Simulation summary

P63/mmc Nd(0001) on I4/mmm CaO2(001) | r2SCAN+rVV10 (remark: this method failed a lab check: work of separation) | work of separation: 9.40 J/m²
Bi4Se3S3 (space group R3m), (11-20) surface | r2SCAN+D4 | surface energy: 0.5 J/m2